Simulation summary

DFT-r2SCAN run on potassium aurate [Pmna, orthorhombic] finished: total magnetic moment per atom = 0.00 μB per atom
DFT-r2SCAN run on LiGdHfO4 [P2/c, monoclinic] finished: largest local moment = 6.84 μ_B, saturation magnetic polarisation Js = 0.00 T, energetic preference for ferromagnetism over the lowest-lying alternative ordering = -2 meV per magnetic atom
r2SCAN+U run on Ti2GeO3 [P4/mmm, tetragonal] finished: calculated bandgap = 0.00 eV
r2SCAN+U+rVV10 run on TiF4 [I4/mmm] finished: V/N = 11.8 Å³/atom